Computed values

LAK on r²SCAN geometries run on amorphous oxide of Ga and Zn in the atomic ratio 1:2, O atom (bonded to 1 Ga and 2 Zn; 3.89 Å from the defect) at interstitial H (charge -1; as a hydroxyl; nearest metals Zn at 2.5 Å, Ga at 2.5 Å, Zn at 2.6 Å, Ga at 2.7 Å and Zn at 2.8 Å) (remark: such values missed their lab check; a learned potential made the glass; it may ionize in a larger cell; metals trap two of the electrons, and in HSE06 such forms are almost never as stable as charge +1) finished: ¹⁷O quadrupole coupling C_Q (eQV_zz/h) = 5.24 MHz
LAK on r²SCAN geometries run on amorphous InGaZnO_x (In/Ga/Zn molar ratio 2/1/1), O atom (bonded to 1 In and 2 Ga; 2.60 Å from the defect) at an O vacancy with one H 3.7 Å away (charge -1; as H on metal; the missing O was bonded to 1 In, 1 Ga and 1 Zn; the metals nearest to the vacant site are In at 2.2 Å, In at 2.6 Å, Ga at 3.3 Å, Zn at 3.6 Å and Ga at 3.8 Å) (remark: such values missed their lab check; a learned potential made the glass; it may ionize in a larger cell; metals trap two of the electrons, and in HSE06 such forms are almost never as stable as charge +1; includes a lasting rearrangement of the glass) finished: ¹⁷O quadrupole coupling C_Q (eQV_zz/h) = 4.31 MHz
LAK on r²SCAN geometries run on amorphous oxide of In and Ga in the atomic ratio 1:2, O atom (bonded to 2 In and 2 Ga at 1.88 to 2.27 Å), quenched, defect-free, sample ID 4 (remark: such values missed their lab check; a learned potential made the glass) finished: ¹⁷O quadrupole coupling C_Q (eQV_zz/h) = 1.76 MHz
HSE06 on r²SCAN geometries run on amorphous oxide of In and Zn in the atomic ratio 2:1, O atom (bonded to 3 In; 2.93 Å from the defect) at an O vacancy holding one H (charge +1; as H on metal; the missing O was bonded to 2 In and 2 Zn; nearest metals Zn at 1.8 Å, Zn at 2.0 Å, In at 2.1 Å, In at 3.0 Å and In at 3.7 Å) (remark: such values missed their lab check; a learned potential made the glass; includes a lasting rearrangement of the glass) finished: ¹⁷O quadrupole coupling C_Q (eQV_zz/h) = 4.39 MHz
r2SCAN run on amorphous InGaZnO_x (In/Ga/Zn molar ratio 1/2/1), O atom (bonded to 2 Ga and 2 Zn; 2.86 Å from the defect) at an O vacancy holding one H (charge -1; as H on metal; the missing O was bonded to 1 In and 2 Ga; nearest metals Ga at 1.9 Å, In at 2.0 Å, Ga at 2.5 Å, Zn at 2.7 Å and In at 3.1 Å) (remark: such values missed their lab check; a learned potential made the glass; metals trap two of the electrons, and in HSE06 such forms are almost never as stable as charge +1; includes a lasting rearrangement of the glass) finished: ¹⁷O quadrupole coupling C_Q (eQV_zz/h) = -1.39 MHz, EFG asymmetry parameter η = 0.72
HSE06 on r²SCAN geometries run on amorphous oxide of In and Zn in the atomic ratio 1:2, O atom (bonded to 2 In and 2 Zn; to 2 In and 3 Zn without the defect; 2.87 Å from the defect) at an O vacancy holding two H (charge +2; as one H on metal and a hydroxyl; the missing O was bonded to 2 In and 2 Zn; nearest metals In at 2.1 Å, Zn at 2.1 Å, Zn at 2.4 Å, In at 2.8 Å and Zn at 3.0 Å) (remark: such values missed their lab check; a learned potential made the glass) finished: ¹⁷O quadrupole coupling C_Q (eQV_zz/h) = 2.06 MHz
r²SCAN with semicore states run on amorphous oxide of Ga and Zn in the atomic ratio 5:1, O atom (bonded to 3 Ga at 1.83 to 1.88 Å), quenched, defect-free, sample ID 5 (remark: such values missed their lab check; a learned potential made the glass) finished: ¹⁷O quadrupole coupling C_Q (eQV_zz/h) = 5.93 MHz
r2SCAN run on amorphous InGaZnO_x (In/Ga/Zn molar ratio 2/3/1), O atom (bonded to 1 In, 1 Ga and 1 Zn; 3.20 Å from the defect) at an O vacancy (charge +2; the missing O was bonded to 2 Ga and 1 Zn; nearest metals Zn at 2.2 Å, In at 2.5 Å, Ga at 2.7 Å, Ga at 3.0 Å and Zn at 3.2 Å) (remark: such values missed their lab check; a learned potential made the glass) finished: ¹⁷O quadrupole coupling C_Q (eQV_zz/h) = 6.06 MHz, EFG asymmetry parameter η = 0.12
r2SCAN run on amorphous oxide of Ga and Zn in the atomic ratio 2:1, O atom (bonded to 2 Ga and 1 Zn; 3.19 Å from the defect) at an O vacancy (charge 0; the missing O was bonded to 2 Ga and 1 Zn; nearest metals Ga at 1.6 Å, Zn at 1.8 Å, Ga at 2.3 Å, Ga at 2.5 Å and Zn at 3.4 Å) (remark: such values missed their lab check; a learned potential made the glass) finished: ¹⁷O quadrupole coupling C_Q (eQV_zz/h) = 4.50 MHz, EFG asymmetry parameter η = 0.32
HSE06 on r²SCAN geometries run on amorphous In-Ga-Zn oxide (In:Ga:Zn = 1:3:2), O atom (bonded to 3 Ga; 2.97 Å from the defect) at an O vacancy holding one H (charge +1; as H on metal; the missing O was bonded to 1 Ga and 3 Zn; nearest metals Zn at 1.9 Å, Zn at 1.9 Å, Ga at 2.4 Å, Zn at 3.0 Å and Ga at 3.4 Å) (remark: such values missed their lab check; a learned potential made the glass) finished: ¹⁷O quadrupole coupling C_Q (eQV_zz/h) = -4.02 MHz
HSE06 on r²SCAN geometries run on amorphous InGaZnO_x (In/Ga/Zn molar ratio 4/1/1), O atom (bonded to 3 In; 3.10 Å from the defect) at an O vacancy holding one H (charge -1; as H on metal; the missing O was bonded to 4 In; nearest metals In at 1.9 Å, In at 1.9 Å, In at 2.2 Å, In at 2.7 Å and In at 3.9 Å) (remark: such values missed their lab check; a learned potential made the glass; it may ionize in a larger cell; metals trap two of the electrons, and in HSE06 such forms are almost never as stable as charge +1) finished: ¹⁷O quadrupole coupling C_Q (eQV_zz/h) = 5.44 MHz
r2SCAN run on amorphous In-Ga oxide (In:Ga = 2:1), O atom (bonded to 3 In and 1 Ga; 3.58 Å from the defect) at an O vacancy (charge +2; the missing O was bonded to 3 In and 1 Ga; nearest metals In at 2.3 Å, Ga at 2.4 Å, In at 2.5 Å, In at 3.2 Å and Ga at 3.5 Å) (remark: such values missed their lab check; a learned potential made the glass) finished: ¹⁷O quadrupole coupling C_Q (eQV_zz/h) = 2.68 MHz, EFG asymmetry parameter η = 0.84
LAK on r²SCAN geometries run on amorphous In-Ga-Zn oxide (In:Ga:Zn = 3:2:1), O atom (bonded to 2 In and 2 Ga; 2.49 Å from the defect) at an O vacancy holding one H (charge +1; as H on metal; the missing O was bonded to 1 In, 1 Ga and 1 Zn; nearest metals Ga at 1.8 Å, In at 2.1 Å, Zn at 2.3 Å, Ga at 3.1 Å and In at 3.7 Å) (remark: such values missed their lab check; a learned potential made the glass; the sign means little, as η is near 1) finished: ¹⁷O quadrupole coupling C_Q (eQV_zz/h) = 2.64 MHz
LAK on r²SCAN geometries run on amorphous InGaZnO_x (In/Ga/Zn molar ratio 3/1/1), O atom (bonded to 2 In and 2 Zn; 2.51 Å from the defect) at an O vacancy with one H 2.9 Å away (charge -1; as H on metal; the missing O was bonded to 2 In, 1 Ga and 1 Zn; the metals nearest to the vacant site are In at 1.4 Å, Ga at 1.7 Å, In at 2.5 Å, Zn at 2.5 Å and In at 3.6 Å) (remark: such values missed their lab check; a learned potential made the glass; metals trap two of the electrons, and in HSE06 such forms are almost never as stable as charge +1) finished: ¹⁷O quadrupole coupling C_Q (eQV_zz/h) = 1.94 MHz
LAK on r²SCAN geometries run on amorphous oxide of In and Ga in the atomic ratio 3:1, O atom (bonded to 2 In and 1 Ga at 1.85 to 2.22 Å), quenched, defect-free, sample ID 5 (remark: such values missed their lab check; a learned potential made the glass) finished: ¹⁷O quadrupole coupling C_Q (eQV_zz/h) = 5.20 MHz
HSE06 on r²SCAN geometries run on amorphous InGaZnO_x (In/Ga/Zn molar ratio 1/4/1), O atom (bonded to 2 In, 1 Ga and 1 Zn; 2.88 Å from the defect) at an O vacancy holding one H (charge -1; as H on metal; the missing O was bonded to 2 Ga and 1 Zn; nearest metals Ga at 1.5 Å, Ga at 1.5 Å, Zn at 2.1 Å, Zn at 3.5 Å and Zn at 3.6 Å) (remark: such values missed their lab check; a learned potential made the glass; metals trap two of the electrons, and in HSE06 such forms are almost never as stable as charge +1) finished: ¹⁷O quadrupole coupling C_Q (eQV_zz/h) = 2.13 MHz
LAK on r²SCAN geometries run on InGaZnO4 (amorphous, quench rate = 270 K/ps), O atom (bonded to 1 In and 2 Ga; 3.13 Å from the defect) at an O vacancy (charge +2; the missing O was bonded to 1 In, 1 Ga and 1 Zn; nearest metals Zn at 1.9 Å, In at 2.2 Å, Zn at 2.5 Å, Ga at 3.1 Å and Zn at 3.4 Å) (remark: such values missed their lab check; a learned potential made the glass; includes a lasting rearrangement of the glass; the sign means little, as η is near 1) finished: ¹⁷O quadrupole coupling C_Q (eQV_zz/h) = -2.43 MHz
HSE06 on r²SCAN geometries run on amorphous oxide of In and Ga in the atomic ratio 1:5, O atom (bonded to 1 In and 2 Ga; 3.17 Å from the defect) at interstitial H (charge +1; as a hydroxyl; nearest metals Ga at 2.4 Å, Ga at 2.5 Å, Ga at 2.6 Å, In at 2.8 Å and Ga at 2.8 Å) (remark: such values missed their lab check; a learned potential made the glass) finished: ¹⁷O quadrupole coupling C_Q (eQV_zz/h) = 5.52 MHz
LAK on r²SCAN geometries run on amorphous In-Ga-Zn oxide (In:Ga:Zn = 1:1:4), O atom (bonded to 1 In, 1 Ga and 2 Zn; 3.63 Å from the defect) at interstitial H (charge -1; as a hydroxyl; nearest metals Zn at 2.4 Å, Ga at 2.6 Å, Zn at 2.6 Å, Ga at 2.7 Å and Zn at 2.8 Å) (remark: such values missed their lab check; a learned potential made the glass; the structure isn't a minimum in HSE06; it may ionize in a larger cell; metals trap two of the electrons, and in HSE06 such forms are almost never as stable as charge +1; includes a lasting rearrangement of the glass) finished: ¹⁷O quadrupole coupling C_Q (eQV_zz/h) = 2.94 MHz
HSE06 on r²SCAN geometries run on amorphous oxide of Ga and Zn in the atomic ratio 1:5, O atom (bonded to 4 Zn; 3.75 Å from the defect) at interstitial H (charge -1; as H on metal; nearest metals Zn at 1.8 Å, Zn at 1.8 Å, Zn at 2.6 Å, Zn at 2.8 Å and Zn at 2.8 Å) (remark: such values missed their lab check; a learned potential made the glass; usually not the lowest form at this charge; the sign means little, as η is near 1) finished: ¹⁷O quadrupole coupling C_Q (eQV_zz/h) = 1.26 MHz
LAK on r²SCAN geometries run on amorphous oxide of In and Zn in the atomic ratio 1:3, O atom (bonded to 2 In and 2 Zn; 2.81 Å from the defect) at an O vacancy holding two H (charge 0; as two H on metals; the missing O was bonded to 3 In and 1 Zn; nearest metals In at 1.7 Å, Zn at 2.3 Å, In at 2.4 Å, In at 2.7 Å and In at 3.6 Å) (remark: such values missed their lab check; a learned potential made the glass) finished: ¹⁷O quadrupole coupling C_Q (eQV_zz/h) = -2.14 MHz
LAK on r²SCAN geometries run on amorphous Ga2O3, O atom (bonded to 3 Ga; 2.79 Å from the defect) at interstitial H (charge +1; as a hydroxyl; nearest metals Ga at 2.5 Å, Ga at 2.5 Å, Ga at 2.8 Å, Ga at 2.9 Å and Ga at 3.2 Å) (remark: such values missed their lab check; a learned potential made the glass; includes a lasting rearrangement of the glass) finished: ¹⁷O quadrupole coupling C_Q (eQV_zz/h) = 4.46 MHz
LAK on r²SCAN geometries run on amorphous oxide of Ga and Zn in the atomic ratio 1:1, O atom (bonded to 2 Ga and 1 Zn; 3.80 Å from the defect) at an O vacancy holding two H (charge +2; as one H on metal and a hydroxyl; the missing O was bonded to 2 Ga and 1 Zn; nearest metals Ga at 1.9 Å, Ga at 1.9 Å, Ga at 3.5 Å, Zn at 3.8 Å and Ga at 3.8 Å) (remark: such values missed their lab check; a learned potential made the glass; includes a lasting rearrangement of the glass) finished: ¹⁷O quadrupole coupling C_Q (eQV_zz/h) = 4.83 MHz
HSE06 on r²SCAN geometries run on amorphous InGaZnO_x (In/Ga/Zn molar ratio 2/1/3), O atom (bonded to 2 In and 2 Zn; 2.60 Å from the defect) at interstitial H (charge +1; as a hydroxyl; nearest metals Zn at 2.4 Å, Zn at 2.4 Å, In at 2.5 Å, In at 2.6 Å and In at 2.7 Å) (remark: such values missed their lab check; a learned potential made the glass) finished: ¹⁷O quadrupole coupling C_Q (eQV_zz/h) = -2.18 MHz